First-principles data

formula; symmetry; case; method; result
SbB15Se16; Cm; -; r2SCAN+D4; incompressibility 38 GPa
CdSbP; C2; -; HSE06+D3; calculated VBM–CBM gap 0.68 eV
Al2GeTe; I-42d; Cu on Al's site; the study of a defect (r2SCAN+rVV10, against HSE06's band edges, with one trapped carrier's self-interaction removed); mid-gap defect formation energy in the most favourable chemical-potential limit 2.01 eV
La3ScO6; R-3; -; DD-r2SCANH with spin-orbit coupling; calculated VBM–CBM gap 6.55 eV
BaIrZn3; Imma; (010) surface; r2SCAN+rVV10; vacuum work function 2.61 eV
Y2GaCrO6; P21/c; -; r2SCAN; volume 11.0 Å³/atom
Li2MgAl5; I4/mmm; (101)-oriented surface; r2SCAN; ΔE_F* (r2SCAN) -2.211 eV
PbHgB4C16N16; P-3m1; -; HSE06+D3; calculated VBM–CBM gap 5.96 eV
TiTa4B6; Cmmm; -; r2SCAN; "mass per unit volume 12.02 g cm⁻³; E_compound − E_competing phases 12 meV per atom; cohesive energy 7.63 eV/atom; DOS at the Fermi level 0.18 per eV per atom"
In8As8OS31; P1; -; HSEsol; calculated VBM–CBM gap 3.03 eV
Sr2MgH6; P-3m1; (0001)-oriented surface; r2SCAN; surface energy σ 0.50 J/m²
AgCuHgSiSe4; I-4; -; r2SCAN; "mass per unit volume 6.18 g cm⁻³; E_compound − E_competing phases 8 meV per atom; cohesive energy 3.08 eV/atom"